Computed values

PBE+D3(BJ) gives lithium niobite (space group P3m1) (at 4 GPa) a density of states within about 0.4 eV of the Fermi energy of 0.268 states/eV per atom.

r2SCAN gives PtGeSeTe (space group P4/mmm) a formation energy from the elements of -0.10 eV/atom.

PBE predicts that calcite-type cobalt carbonate (remark: without LO-TO splitting) has a top zone-centre optical mode of 1336 1/cm.

PBEsol predicts that GaSr2AsN4 (space group P4mm) has a crystallographic density Dx of 5.550 g cm⁻³, a mean NN distance of 2.049 angstrom, a cell length a of 3.811 angstrom, a lattice parameter c of 7.744 angstrom and a mean first-shell distance at the As site of 1.772 angstrom.

WC predicts that SnSi5 (space group Imm2) (remark: doubtful: the gap is so narrow that the bands may be inverted) has a harmonic average of the effective mass of holes over crystal directions of 0.190 m0.

PET-MAD-S 1.6 (machine-learned potential) gives α-silicon nitride (+1% biaxial strain in the (0001) plane, other dimensions held) a strain-induced change in total energy of 3.466 meV atom⁻¹ and an average of the two in-plane principal stresses (tension taken as positive) of 5.220 GPa.

LAK predicts that Co8Ge5Si3 (space group R3) has a density of states within about 0.4 eV of the Fermi energy of 0.421 states/eV per atom.

PBE gives a 2D slab of tin disulfide (+1% uniaxial strain along a shortest lattice vector) (remark: without LO-TO splitting) a top zone-centre optical mode of 341 1/cm.

HSE06@PBE predicts that BaAg2SnSe4 (space group I222) has a calculated energy gap of 0.92 eV. Experiment gives it a band gap of 1.42 eV (orthorhombic).

rSCAN gives Sn2AsF (space group Pmn2_1) a calculated minimum direct band gap of 0.891 eV.

MACE-MPA-0 (machine-learned potential) predicts that a sheet of ZrSnS4 has a lowest zone-center optical phonon frequency (negative if imaginary) of 50.95 1/cm.

PBEsol gives PtAs2O6 (space group P-31m) a lowest zone-center optical phonon frequency (negative if imaginary) of 163.0 1/cm.